DFT results

Within r²SCAN, ordered AlP₀.₅As₀.₅ in P4/mmm is found to have a bulk modulus of 99 GPa.
A neutral selenium self-interstitial in zinc aluminum selenide in P4̄2m (56-atom cell, from the pure elements) was studied in LDA (remark: doubtful: it includes the strain energy of another functional's geometry), where its formation energy equals 1.75 eV.
Within r²SCAN, W4GeSi7 in P4mm is found to have a density of states within about 0.4 eV of the Fermi level of 0.114 states/eV per atom.
Arsenic incorporated on the tin sublattice in Sn₂Rh in I4/mcm (1 in 16) was studied in MACE-MPA-0 (machine-learned potential), where its substitution energy equals 0.50 eV.
Within r²SCAN, SnPb₃Se₄ in Cmmm is found to have a calculated gap between filled and empty levels of 0.000 eV.
Within LDA, Au5Cu in P-62m is found to have a density of states within about 0.4 eV of the Fermi level of 0.279 states/eV per atom.
Within GGA-PBEsol, a neutral missing lanthanum atom in CuLaMg in P6̄2m (27-atom cell) is found to have a density of states within about 0.4 eV of the Fermi level of 0.871 states/eV per atom.
Within GGA-PBEsol, an ultrathin sheet of CoSb₂O₃Br₂ is found to have an electron affinity of 4.38 eV.
GaCoGe(110) in F4̄3m (11.8 Å film) was studied in GGA-PBEsol, where its surface energy equals 1.36 J/m².
Within LDA, a neutral fluorine self-interstitial in PdTlF₃ in Pm3̄m (40-atom cell, from the pure elements) (remark: doubtful: it includes the strain energy of another functional's geometry) is found to have a formation energy of -1.11 eV.
Within LDA, U₃HfN₄ in Pm3̄m is found to have a bulk modulus of 265 GPa.
Within GGA-PBEsol, the (110) surface of In2SeS in Pmn21 (11.4 Å film) is found to have a surface energy of 0.30 J/m².
AlAu₅Mg₄(110) in P4/mmm (9.2 Å film) was studied in r²SCAN, where its work function equals 4.25 eV.
Ta7MoSi4 in Imma (far pair) was studied in r²SCAN+SOC, where its density of states within about 0.4 eV of the Fermi level equals 0.544 states/eV per atom and its interaction energy of the pair (negative for attraction) equals -0.022 eV.
Within PET-OMat-S (machine-learned potential), IrRuBaAs₂ in I4̄m2 is found to have a volume of 22.0 Å³ per atom.
RuCeAsO(101) in P4/nmm (10.8 Å film) was studied in GGA-PBEsol, where its work function equals 4.18 eV.
Within MS-PBEl, Fe₄Sb₄SeS₃ in P1 (remark: doubtful: it includes the strain energy of another functional's geometry) is found to have an energy of mixing from FeSbSe and FeSbS in the P21/c structure of 6.853 meV/atom.
Within r²SCAN+rVV10, platinum incorporated on the cadmium sublattice in chalcopyrite cadmium silicon phosphide (1 in 10) is found to have a substitution energy of 0.45 eV.
Within GGA-PBEsol, a slab cut parallel to the (100) plane of ZrBaN₂ (about 10 Å thick) is found to have an electron affinity of 1.41 eV.
Within LDA, a neutral gallium-on-lanthanum antisite (6-fold site) in SnGa₂La₅ in I4/mcm (32-atom cell, from the pure elements) (remark: doubtful: it includes the strain energy of another functional's geometry) is found to have a formation energy of 0.22 eV.
Within rVV10, an ultrathin sheet of ReOF₂ in C2/m (2 layers) (remark: doubtful) is found to have a work function of 7.19 eV.
Within SevenNet-0 (machine-learned potential), In7SnAs5Sb in P1 (far pair) is found to have an interaction energy of the pair (negative for attraction) of -0.009 eV.
The (110) surface of W8Cr in I4/mmm (13.2 Å film) was studied in GGA-PBEsol, where its work function equals 4.93 eV.
Co₂RhSc₃Ge₃ in Amm2 was studied in r²SCAN+rVV10, where its formation energy equals -0.80 eV per atom.
Copper incorporated on the magnesium sublattice in Pt₉YMg₂ in P4/mmm (1 in 4) was studied in r²SCAN, where its lattice constant a equals 3.994 Å, its lattice constant c equals 11.85 Å, its mean distance from the doped site to its 12 nearest neighbours equals 2.761 Å and its change in volume per atom equals -0.657 %.
Within GGA-PBEsol, a neutral gold-on-nickel antisite (next to 2 Au, 4 Ni and 6 Zn) in Zn₅AuNi₆ in P2/m (24-atom cell, from the pure elements) is found to have a formation energy of 0.53 eV.
Within r²SCAN, a slab cut parallel to the (010) plane of AlCa₂Si (about 11 Å thick (on the ordered crystal's own axes)) is found to have a work function of 3.39 eV.
A neutral Au vacancy in Rh2AuIn in P4/mmm (32-atom cell, from the pure elements) was studied in r²SCAN, where its formation energy equals 1.77 eV.
The (010) surface of CrIrNi in P21/m (10.4 Å film) was studied in LDA, where its density of states within about 0.2 eV of the Fermi level equals 1.005 states/eV per atom.
V₅Ge(010) in Cmmm (6.1 Å film) was studied in r²SCAN-L (remark: doubtful: it includes the strain energy of another functional's geometry), where its surface energy equals 3.08 J/m².
Within HSE, indium incorporated on the zinc sublattice in ZnMg₂S₃ in Cc (1 in 6) is found to have a calculated widest gap near the Fermi level of 2.638 eV, a calculated gap between filled and empty levels of 0.563 eV, a net spin moment of the cell of 1 μB and a largest spin moment on one atom of 0.246 μB.
Within r²SCAN, a neutral Sn vacancy (site 2 of 2) in SnGe3 in R3m (32-atom cell) is found to have a density of states within about 0.4 eV of the Fermi level of 0.213 states/eV per atom.